r²SCAN predicts that Mo at the Σ13 (31-40)[0001] STGB in hcp Ru (areal solute density 1/0.83 nm⁻²) (remark: this method missed its lab check) has an impurity segregation energy from substitutional solution in bulk ruthenium, energetically most favourable site (negative if bound) of -0.38 eV.